Simulation summary

CsHgScCl6 (P312); GW (G₀W₀@HSE06); computed smallest direct gap 5.578 eV
PdB2F8 (C2/m); r2SCAN+rVV10 (remark: doubtful: it relaxed to a cell whose proportions differ from the given one's by over 8%); formation energy -2.49 eV per atom